Simulation summary

GGA-PBEsol predicts that Bi substituting for Sb in Cu2Sb [P4/nmm] (1 in 8) has a unit cell dimension a of 3.970 Å, a lattice constant c of 6.082 Å, a mean dopant-site bond length (CN = 9) of 2.809 Å and a volumetric strain based on volume per atom of 1.142 %.

GGA-PBE gives CaLiAs [P-62m, No. 189] a unit cell dimension a of 7.167 Å, a lattice constant c of 4.264 Å, a density of 3.203 g/cc, an average nearest-neighbor distance ⟨dNN⟩ of 2.839 Å and a closest atom–atom distance of 2.722 Å.

GGA-PBEsol predicts that a substitutional lead impurity at the gallium site (2-fold site) in PdGa5 [I4/mcm, No. 140] (substitution level 1/20) has an energy of substitution of 1.4 eV.

GGA-PBEsol predicts that a neutral vacancy on the zinc sublattice in ordered Mg0.5Zn0.5O [Cm, No. 8] (biaxial ε∥ = +3% on (11-20), 32 atoms/cell) has an average displacement of first-nearest-neighbor atoms away from the defect site of 0.427 Å and a largest host-atom relaxation distance of 0.789 Å.

GGA-PBE predicts that the (010) surface of PdSn [Pnma] (4.0 Å film) has a workfunction of 4.5 eV.

GGA-PBE gives the (001) facet of MgAg2 [Immm, No. 71] (4.4 Å slab) a density of states N(E) averaged over approximately EF ± 0.2 eV of 0.350 states/eV per atom.

GFN1-xTB (tight binding) predicts that a substitutional gallium impurity at the silicon site in GeSiC [C2/m, No. 12] (12.5% Ga doping) has a density of states N(E) averaged over approximately EF ± 0.4 eV of 0.126 states/eV per atom.

GGA-PBEsol gives SrCaTiMnO6 [Pmmm, No. 47] an E_f of -2.8 eV per atom.